DFT results

Q: What does r2SCAN give for KCaReH9 (Pnma)?
A: The real relative permittivity (n² − k²) at 633 nm is 1.1 and the imaginary part of the dielectric function at 633 nm is 5.7.

Task: estimate the r2SCAN+rVV10 shifted to the HSE06 gap result for CsTlVS3 (P-1).
Answer: long-wavelength index of refraction 2.33, optical permittivity ε_opt 5.43, real refractive index (589 nm) 2.58, birefringence in the long-wavelength limit 0.380, birefringence at 589 nm 0.651 and direct absorption onset at α = 1 μm⁻¹ 2.09 eV

Task: estimate the r2SCAN result for Ir-193 Mossbauer data on SrMg2Ir2 (I4/mmm).
Answer: iridium isomer shift referenced to metallic iridium 1.98 mm/s

Task: estimate the r2SCAN+rVV10 result for BaCuCrTe3 (Cmcm).
Answer: Ba 5d PDOS at EF (states/eV/Ba atom) 0.043, Cu 3d PDOS at EF (states/eV/Cu atom) 0.15, Cr 3d PDOS at EF (states/eV/Cr atom) 0.18, Te 5s PDOS at EF (states/eV/Te atom) 0.007 and Te 5p PDOS at EF (states/eV/Te atom) 0.21